With EV93, we obtain for Ru4Ti3Ge4 [Immm] (at the lattice parameters of Hf3Ru4Ge4) a calculated E_gap of 0.00 eV. With HSE, we obtain for SiO2 [I41/amd] (started as anatase) a calculated E_gap of 8.37 eV. As measured, SiO2 (quartz, P3121) has a band gap of 9.0 eV (approximate). With r2SCAN0, we obtain for α-B6O a calculated E_gap of 3.58 eV. With GGA-PBEsol, we obtain for CdCu2Sr2Ge3 [Amm2] a calculated E_gap of 0.00 eV. Calculations on AgCuPd6Ca8 [Fmm2] ((100) in-plane biaxial strain of -4.5%) with OFR2 yield a calculated E_gap of 0.00 eV. With r2SCAN+rVV10+SOC, we obtain for PbH2S2 [P-3m1] a calculated E_gap of 1.09 eV. Calculations on VHfS3Te [P3m1] ((0001) in-plane biaxial strain of +3%) with r2SCAN+rVV10 yield a calculated E_gap of 0.00 eV. With DD-r2SCANH, we obtain for cubic CdRbF3 [Pm-3m] a calculated E_gap of 8.04 eV. With HSE, we obtain for GaInBa2O5 [Cm] ((001) in-plane biaxial strain of +1%) a calculated E_gap of 3.40 eV. Calculations on Pb2Cd2SeTe3 [Pmm2] with GGA-PBEsol yield a calculated E_gap of 0.00 eV. With HSE06+D3, we obtain for C6Br8O4 [P-1] (external pressure of 3 GPa) a calculated E_gap of 3.04 eV. Calculations on Ca4H6BrCl [C2/m] with HSE yield a calculated E_gap of 2.63 eV. With HSEsol, we obtain for Ni2Nb3 [P63/mmc] ([11-20], [0001] shear strain component = +1.12%) a calculated E_gap of 0.00 eV. With GGA-PBEsol, we obtain for VRe3S4Te4 [R3m] a calculated E_gap of 0.00 eV. Calculations on Si2GeSn [P2/m] with HSE yield a calculated E_gap of 0.20 eV. Calculations on Y3AgO [P4/mbm] with HSE yield a calculated E_gap of 0.00 eV.